First-principles data

mercury cadmium telluride Hg2Cd3Te5 (space group R3m, No. 160), at the lattice parameters of Hg2Zn3Te5; HSE06; calculated band gap 1.1 eV
intermetallic MgLa2NiIn (space group P4/mmm, No. 123), shear strain of +1.5% between the [110] and [001] directions; PBEsol+SOC; calculated band gap 0.0 eV
Li6TaBiO8 (space group Fmm2); GW (G0W0 from PBEsol); calculated band gap 4.3 eV
Sc2HfZr3Zn6 (space group I4mm); SCAN+rVV10; calculated band gap 0.0 eV
CaLu2O4 (space group Fd-3m); HSE06; calculated band gap 5.4 eV
intermetallic BaRhIrSn2 (space group I-4m2, No. 119), (100) plane strained biaxially by +2.4%; HSE06; calculated band gap 0.0 eV
lead sulfide PbS3 (space group P2_1/m, No. 11), at p = 1.5 GPa; HSE06; calculated band gap 0.4 eV
intermetallic Ti2TaAl (space group P4/mmm, No. 123); HSE12s; calculated band gap 0.0 eV
AuGaSe2 (space group Ibam); HSE06+D3; calculated band gap 1.6 eV
Cd5S2Se2Te (space group C2/m, No. 12); OFR2; calculated band gap 0.0 eV
niobium carbide Nb2C (space group P-3m1, No. 164), shear strain of +2.4% between the [1-100] and [11-20] directions; r2SCAN+rVV10; calculated band gap 0.0 eV; vs experiment: unstrained NbC0.5 (alloy, orthorhombic): band gap 0 eV (a metal, no gap)
yttrium iron oxide Y2Fe2O5 (space group P4_2/m, No. 84); r2SCAN; calculated band gap 0.0 eV
barium tungsten oxide BaW2O4 (space group I4_1/amd, No. 141); r2SCAN; calculated band gap 0.0 eV
MnP-type RuP; TPSS; calculated band gap 0.0 eV
Ta2GaC MAX phase (space group P6_3/mmc, No. 194), (0001) plane strained biaxially by +2%; HSE06; calculated band gap 0.0 eV
lead magnesium selenide Pb2MgSe3 (space group Immm, No. 71), (001) plane strained biaxially by +3%; HSE06; calculated band gap 1.3 eV